Simulation summary

Within r2SCAN+rVV10, a random alloy of AgIn0.5Al0.5Te2 (space group I-42d) is found to have a mean nearest-neighbor In–Te bond distance of 2.80 Å and a mean nearest-neighbor Al–Te bond distance of 2.63 Å. An O monovacancy (VO) in orthorhombic Ca2SnO4 (space group Pbam, no. 55) (site 4g at 0.23 0.05 0) was studied in DD-RSH-CAM (remark: further charges may be stable), where its free-to-bound emission linewidth at 300 K (hole capture in charge state +1) equals 0.67 eV. Within hybrid DFT (HSE06), the (1 0 0) surface plane of tetragonal Ba3Cu3Sc4O12 (space group I4/mcm, no. 140) (terminated by 2 O over Cu, from the bulk band edges) is found to have an ionisation energy of 6.98 eV. Within hybrid DFT (HSE06), the (0 0 1) surface plane of tetragonal KSn2Cl5 (space group I4/mcm, no. 140) (terminated by half a plane of K over 2 Cl, from the bulk band edges) is found to have an electron affinity χ of 2.00 eV.